Br/Pt(111) with 1.2 Br atoms nm⁻² adsorbed on the originally clean surface (0.80 nm^2 surface supercell) was studied in r2SCAN+rVV10 (remark: from a provisional projection; r2SCAN+rVV10's magnetism here may be an artefact), where its initial mean ICOHP of intact Pt–Pt backbonds, surface Pt later bonded to 1 added Br equals -1.08 eV and its ICOHP_avg,after of retained Pt–Pt back bonds for surface Pt coordinated by 1 added Br equals -1.00 eV.